Computed values

Within HSE06, Ba2 S1 Se1 (R-3m) (-0.8% uniaxial strain along [0001]) is found to have a cell length a of 4.617 angstrom, a lattice constant c of 22.41 angstrom, a crystallographic density D_x of 4.644 g/cm^3, a nearest-neighbor distance averaged over all atoms of 3.238 angstrom, a shortest Ba–X distance (X in the first shell) of 3.220 angstrom and a longest Ba bond length in the first coordination shell of 3.290 angstrom.